r²SCAN+rVV10 predicts that a neutral Co-on-Ga antisite in V2CoGa [P4/mmm] (32-atom cell, from the pure elements) has a defect formation energy of 0.6 eV.
HSE06 predicts that neutral Zr on the Cu site (ZrCu) in ZrRh$_{2}$Cu [Fm$\bar{3}$m] (32-atom supercell, elemental reference states) (remark: doubtful: it includes the strain energy of another functional's geometry) has a defect formation energy of -2.4 eV.